Q: What does r2SCAN+rVV10 give for Si0.56Ge0.24Mg0.2Ox glass (remark: a learned potential made the glass)?
A: The electronic dielectric constant is 2.44 and the static dielectric constant is 5.55.

Task: estimate the r2SCAN+rVV10 result for Zn0.64In0.22Zr0.14Ox glass (remark: a learned potential made the glass).
Answer: electronic dielectric constant 4.37 and static dielectric constant 17.0

Task: estimate the r2SCAN+rVV10 result for Si0.75Al0.25Ox glass (remark: a learned potential made the glass).
Answer: electronic dielectric constant 2.21 and static dielectric constant 4.28

Q: What does r2SCAN+rVV10 give for amorphous Al80Si14Zr6 oxide (remark: a learned potential made the glass)?
A: The electronic dielectric constant is 2.85 and the static dielectric constant is 9.09.

Task: estimate the r2SCAN+rVV10 result for Si-Ca-O-N glass (cation ratio Si:Ca = 71:29, N/(N+O) = 0.66) (remark: a learned potential made the glass).
Answer: electronic dielectric constant 3.55 and static dielectric constant 10.4

Task: estimate the r2SCAN+rVV10 result for Si0.69P0.17Ca0.14Ox glass (remark: a learned potential made the glass).
Answer: electronic dielectric constant 2.30 and static dielectric constant 5.25

Task: estimate the r2SCAN+rVV10 result for Hf-Si-O-N glass (cation ratio Hf:Si = 62:38, N/(N+O) = 0.27) (remark: a learned potential made the glass).
Answer: electronic dielectric constant 4.19 and static dielectric constant 14.4

Task: estimate the r2SCAN+rVV10 result for Ge–Si–Se glass (28 at.% Ge, 23 at.% Si and 49 at.% Se) (remark: a learned potential made the glass).
Answer: electronic dielectric constant 8.22 and static dielectric constant 13.2

Q: What does r2SCAN+rVV10 give for amorphous As25S75 (remark: a learned potential made the glass)?
A: The electronic dielectric constant is 5.27 and the static dielectric constant is 6.65.

Task: estimate the r2SCAN+rVV10 result for amorphous Si94Ca6 oxynitride with 52% N (remark: a learned potential made the glass).
Answer: electronic dielectric constant 3.24 and static dielectric constant 6.99

Q: What does r2SCAN+rVV10 give for SnGaOx glass (Sn:Ga = 80:20) (remark: a learned potential made the glass)?
A: The electronic dielectric constant is 4.24 and the static dielectric constant is 14.5.

Task: estimate the r2SCAN+rVV10 result for InSiZnOx glass (In:Si:Zn = 88:6:6) (remark: a learned potential made the glass).
Answer: electronic dielectric constant 4.34 and static dielectric constant 16.0

Q: What does r2SCAN+rVV10 give for Sn0.5Si0.3W0.2Ox glass (remark: a learned potential made the glass)?
A: The electronic dielectric constant is 3.34 and the static dielectric constant is 9.70.

Q: What does r2SCAN+rVV10 give for tantalum niobium oxide glass (Nb/(Ta+Nb) = 0.44) (remark: a learned potential made the glass)?
A: The electronic dielectric constant is 4.27 and the static dielectric constant is 22.3.

Q: What does r2SCAN+rVV10 give for Si0.12B0.627N0.253:H glass (17 at.% H, mass density 1.729 g cm⁻³) (remark: a learned potential made the glass)?
A: The electronic dielectric constant is 5.40 and the static dielectric constant is 7.61.

Task: estimate the r2SCAN+rVV10 result for B0.54Si0.46Ox glass (remark: a learned potential made the glass).
Answer: electronic dielectric constant 2.10 and static dielectric constant 3.46

Task: estimate the r2SCAN+rVV10 result for Si0.53Zn0.18B0.16Al0.13Ox glass (remark: a learned potential made the glass).
Answer: electronic dielectric constant 2.36 and static dielectric constant 5.30

Task: estimate the r2SCAN+rVV10 result for amorphous Si68Y20B12 oxynitride with 60% N (remark: a learned potential made the glass).
Answer: electronic dielectric constant 3.58 and static dielectric constant 9.01

Task: estimate the r2SCAN+rVV10 result for HfLaTaOx glass (Hf:La:Ta = 90:5:5) (remark: a learned potential made the glass).
Answer: electronic dielectric constant 4.31 and static dielectric constant 19.4

Q: What does r2SCAN+rVV10 give for Si–Te–Se glass (48 at.% Si, 23 at.% Te and 29 at.% Se) (remark: a learned potential made the glass)?
A: The electronic dielectric constant is 7.67 and the static dielectric constant is 9.56.

Task: estimate the r2SCAN+rVV10 result for Hf0.52Si0.26La0.22Ox glass (remark: a learned potential made the glass).
Answer: electronic dielectric constant 3.79 and static dielectric constant 17.7

Q: What does r2SCAN+rVV10 give for Ti0.39Al0.37Hf0.24Ox glass (remark: a learned potential made the glass)?
A: The electronic dielectric constant is 4.22 and the static dielectric constant is 17.6.

Q: What does r2SCAN+rVV10 give for Si-Ca-O-N glass (cation ratio Si:Ca = 72:28, N/(N+O) = 0.32) (remark: a learned potential made the glass)?
A: The electronic dielectric constant is 2.95 and the static dielectric constant is 8.13.

Task: estimate the r2SCAN+rVV10 result for amorphous Si72Ca17Y11 oxynitride with 59% N (remark: a learned potential made the glass).
Answer: electronic dielectric constant 3.60 and static dielectric constant 10.9

Q: What does r2SCAN+rVV10 give for La0.58Si0.42Ox glass (remark: a learned potential made the glass)?
A: The electronic dielectric constant is 3.45 and the static dielectric constant is 16.2.

Task: estimate the r2SCAN+rVV10 result for Si0.69P0.16B0.15Ox glass (remark: a learned potential made the glass; the cells have voids).
Answer: electronic dielectric constant 2.13 and static dielectric constant 3.95

Task: estimate the r2SCAN+rVV10 result for HfSiYOx glass (Hf:Si:Y = 82:13:5) (remark: a learned potential made the glass).
Answer: electronic dielectric constant 4.06 and static dielectric constant 17.7

Q: What does r2SCAN+rVV10 give for La0.59Si0.3Zr0.11Ox glass (remark: a learned potential made the glass)?
A: The electronic dielectric constant is 3.69 and the static dielectric constant is 18.7.

Task: estimate the r2SCAN+rVV10 result for Bi0.28Ti0.07Te0.65Ox glass (remark: a learned potential made the glass).
Answer: electronic dielectric constant 4.70 and static dielectric constant 25.0

Task: estimate the r2SCAN+rVV10 result for HfBaOx glass (Hf:Ba = 81:19) (remark: a learned potential made the glass).
Answer: electronic dielectric constant 4.04 and static dielectric constant 17.5

Q: What does r2SCAN+rVV10 give for SiAlCaOx glass (Si:Al:Ca = 80:12:8) (remark: a learned potential made the glass)?
A: The electronic dielectric constant is 2.25 and the static dielectric constant is 4.69.

Task: estimate the r2SCAN+rVV10 result for Ge–Te–Se glass (43 at.% Ge, 17 at.% Te and 40 at.% Se) (remark: a learned potential made the glass).
Answer: electronic dielectric constant 10.7 and static dielectric constant 18.7